Computed values

We ran DFT-LDA on BiSb₂As₅Te₆ (Pm) (remark: doubtful: it relaxed to a cell whose proportions differ from the given one's by over 8%) and found that its Bi₃As₅Te₆–Sb₃As₅Te₆ mixing energy (Pm endmembers as reference) is 2.808 meV atom⁻¹.